| Crystal | Space group | Functional | Result |
|---|---|---|---|
| Y2Pt4SnSi3 | P-4m2 | r2SCAN | modulus of elasticity in shear 33.2 GPa; Young's modulus 92.7 GPa; Poisson coefficient 0.40; theoretical density 10.6 g cm⁻³; bulk modulus (K) 144 GPa; universal anisotropy factor A_U 2.0 |
| SrZrPt | P4/nmm | r2SCAN | mean Sr Bader volume 23.0 Å^3; mean Zr Bader volume 17.0 Å^3; mean Pt Bader volume 42.7 Å^3 |